| crystal | symmetry | method | remark | energy relative to the composition-weighted average of Zn3AsClI2 and Mg3AsClI2 in their Pm forms [meV atom⁻¹] |
|---|---|---|---|---|
| AsClI2MgZn2 | Pm, no. 6 | HSE06 | doubtful: it includes the strain energy of another functional's geometry | -39.01 |